Crystal, Symmetry, Case, Theory, Result
cubic perovskite barium tin oxide, -, "Pb_Ba center, 1 of 7 replaced", PBEsol, a 4.130 Å; average bond length at the dopant site (12 nearest neighbors) 2.936 Å; lattice volume change on a per-atom basis -0.359 %
indium aluminum phosphide InAlP₂, R3m, "(112̄0) surface plane, 9.9 Å slab", r²SCAN, ionization potential 5.65 eV